{"formula": "the intermediate in the aqueous cleavage of the Ge-F bond of Ge(OH)3-F by HF", "case": "3 further explicit waters, etchant at 1 mol/L, associative path; at this point: adduct", "xc": "ωB97M-V/SMD//B3LYP-D4", "WBI(Ge–F_leaving)": 0.47, "intrinsic atomic orbital partial charge on the central germanium atom [e]": 1.81, "net atomic charge of the leaving F from IAO population analysis [e]": -0.61}